barium nickel chromium oxide (BaNiCr<sub>2</sub>O<sub>8</sub>) (#148), absolute temperature 600 K / r2SCAN+U / κ<sub>L</sub> 1.5 W/mK / κ<sub>lat</sub> without phonon-isotope scattering 1.5 W/mK / lattice thermal conductivity at a grain size of 100 nm 1.3 W/mK / phonon thermal diffusivity 0.53 mm²/s / constant-volume volumetric heat capacity ρc_v 2.83 MJ/(m³ K) / heat-capacity-weighted anharmonic phonon linewidth as a percentage of frequency 4.8
nickel palladium oxide (Ni<sub>2</sub>PdO<sub>4</sub>) (#65), absolute temperature 300 K / r2SCAN+U / κ<sub>L</sub> 17 W/mK / κ<sub>lat</sub> without phonon-isotope scattering 18 W/mK / lattice thermal conductivity at a grain size of 100 nm 10 W/mK / phonon thermal diffusivity 5.9 mm²/s / constant-volume volumetric heat capacity ρc_v 2.97 MJ/(m³ K) / heat-capacity-weighted anharmonic phonon linewidth as a percentage of frequency 1.8
cotunnite-type SrH2 (Pnma), at 300 K / DFT-r2SCAN / lattice thermal conductivity (κ<sub>l</sub>) along [100] 8.4 W/mK / phonon thermal conductivity along b 9.5 W/mK / κ<sub>L</sub>,c 8.4 W/mK
In<sub>4</sub>CdP<sub>4</sub>Se (#160), absolute temperature 600 K / r2SCAN+rVV10 / lattice thermal conductivity (κ<sub>l</sub>) along [100] 5.9 W/mK / phonon thermal conductivity along b 5.9 W/mK / κ<sub>L</sub>,c 3.5 W/mK
ZnSiAsP (#24), absolute temperature 300 K / DFT-r2SCAN / lattice thermal conductivity (κ<sub>l</sub>) along [100] 21 W/mK / phonon thermal conductivity along b 20 W/mK / κ<sub>L</sub>,c 19 W/mK
Al<sub>2</sub>Zn<sub>3</sub>SeS<sub>5</sub> (#146), absolute temperature 600 K / DFT-r2SCAN / lattice thermal conductivity (κ<sub>l</sub>) along [100] 4.5 W/mK / phonon thermal conductivity along b 4.5 W/mK / κ<sub>L</sub>,c 4.1 W/mK
CuMo2SbO8 (C2/c), at 300 kelvin / DFT-r2SCAN / κ<sub>L</sub> 1.9 W/mK / κ<sub>lat</sub> without phonon-isotope scattering 1.9 W/mK / lattice thermal conductivity at a grain size of 100 nm 1.7 W/mK / phonon thermal diffusivity 0.71 mm²/s / constant-volume volumetric heat capacity ρc_v 2.62 MJ/(m³ K) / heat-capacity-weighted anharmonic phonon linewidth as a percentage of frequency 4.0
magnesium telluride (MgTe) (#176), absolute temperature 300 K / r2SCAN+rVV10 / κ<sub>L</sub> 1.9 W/mK / κ<sub>lat</sub> without phonon-isotope scattering 2.0 W/mK / lattice thermal conductivity at a grain size of 100 nm 1.3 W/mK / phonon thermal diffusivity 2.0 mm²/s / constant-volume volumetric heat capacity ρc_v 0.97 MJ/(m³ K) / heat-capacity-weighted anharmonic phonon linewidth as a percentage of frequency 1.7
La<sub>2</sub>PN (#13), absolute temperature 300 K / DFT-r2SCAN / lattice thermal conductivity (κ<sub>l</sub>) along [100] 2.7 W/mK / phonon thermal conductivity along b 2.6 W/mK / κ<sub>L</sub>,c 4.5 W/mK
lanthanum cobalt oxide (LaCo<sub>3</sub>O<sub>6</sub>) (#12), absolute temperature 300 K / r2SCAN+U / lattice thermal conductivity (κ<sub>l</sub>) along [100] 44 W/mK / phonon thermal conductivity along b 35 W/mK / κ<sub>L</sub>,c 14 W/mK
barium zirconium tin oxide (Ba<sub>3</sub>ZrSn<sub>2</sub>O<sub>9</sub>) (#164), absolute temperature 600 K / DFT-r2SCAN / lattice thermal conductivity (κ<sub>l</sub>) along [100] 3.6 W/mK / phonon thermal conductivity along b 3.6 W/mK / κ<sub>L</sub>,c 3.6 W/mK
MgSe2 (Pnnm), at 300 K / DFT-r2SCAN / κ<sub>L</sub> 6.7 W/mK / κ<sub>lat</sub> without phonon-isotope scattering 7.1 W/mK / lattice thermal conductivity at a grain size of 100 nm 4.7 W/mK / phonon thermal diffusivity 4.0 mm²/s / constant-volume volumetric heat capacity ρc_v 1.67 MJ/(m³ K) / heat-capacity-weighted anharmonic phonon linewidth as a percentage of frequency 1.7
ordered BeGe<sub>0.5</sub>Si<sub>0.5</sub>As<sub>2</sub> (#82), absolute temperature 300 K / DFT-r2SCAN / κ<sub>L</sub> 58 W/mK / κ<sub>lat</sub> without phonon-isotope scattering 61 W/mK / lattice thermal conductivity at a grain size of 100 nm 16 W/mK / phonon thermal diffusivity 32 mm²/s / constant-volume volumetric heat capacity ρc_v 1.79 MJ/(m³ K) / heat-capacity-weighted anharmonic phonon linewidth as a percentage of frequency 0.27
YCoTeO6 (P-31c), at 600 K / r2SCAN+U / κ<sub>L</sub> 6.8 W/mK / κ<sub>lat</sub> without phonon-isotope scattering 6.9 W/mK / lattice thermal conductivity at a grain size of 100 nm 5.0 W/mK / phonon thermal diffusivity 2.2 mm²/s / constant-volume volumetric heat capacity ρc_v 3.18 MJ/(m³ K) / heat-capacity-weighted anharmonic phonon linewidth as a percentage of frequency 1.6
Li<sub>3</sub>YB<sub>2</sub>O<sub>6</sub> (#14), absolute temperature 300 K / DFT-r2SCAN / lattice thermal conductivity (κ<sub>l</sub>) along [100] 3.8 W/mK / phonon thermal conductivity along b 3.0 W/mK / κ<sub>L</sub>,c 3.1 W/mK
LiAuS (Fddd), at 300 K / DFT-r2SCAN / lattice thermal conductivity (κ<sub>l</sub>) along [100] 1.7 W/mK / phonon thermal conductivity along b 1.3 W/mK / κ<sub>L</sub>,c 2.1 W/mK